Ta$_2$W$_2$CN$_3$(11-20) surface (P3m1), 4.4-Å-thick slab by DFT (PBEsol) -> work function Φ 4.3 eV
CrF2 (P21/c) by PBEsol+U -> largest single-site spin moment (m$_{max}$) 3.762 μ_B [expt.: ordered moment 3.96 μB (distorted rutile, for Cr)]
BaCO3 (C2/m), (100) surface, 10.1 Å film by DFT (PBEsol) -> mean nearest-neighbour distance 1.558 Å, geometric slab thickness excluding atomic radii 8.585 Å, minimum atomic pair distance r$_{min}$ 1.265 Å
AgCuAl$_2$(110) surface (Pmmm), 10.2-Å-thick slab by DFT (PBEsol) -> mean nearest-neighbour distance 2.594 Å, geometric slab thickness excluding atomic radii 8.414 Å, minimum atomic pair distance r$_{min}$ 2.494 Å
In3GaP4 (R3m), neutral Li interstitial, 32-atom cell by DFT (PBEsol) -> maximum host-atom displacement 0.075 Å
titanium disulphide (P-3m1), free-standing 2D crystal, 5L by DFT-LDA -> cleavage energy E$_{cl}$ 0.4 J m-2
SnGeS2Se2 (Pm), sheet, 2 layers by PBE+D3(BJ) -> mean nearest-neighbour distance 2.525 Å, height difference Δz between the highest and lowest atoms 8.905 Å, mean interlayer spacing ⟨d⟩ 5.871 Å
HfZrSe$_2$Te$_2$ (P2/m), free-standing 2D crystal, 1 monolayer by PBE+D3(BJ) -> formation energy -1.0 eV per atom